Simulation summary

YCoAl5 (#123), [100] axis strained uniaxially by +1%
functional: OFR2
density of states within about 0.2 eV of the Fermi energy: 0.274 states/eV per atom
strain energy per atom: 0.884 meV/atom
uniaxial stress (tension positive): 1.933 GPa

zinc-blende BeS (#216), -2% isotropic strain within the (111) plane
functional: DFT-HSE06
calculated Eg^dir: 6.481 eV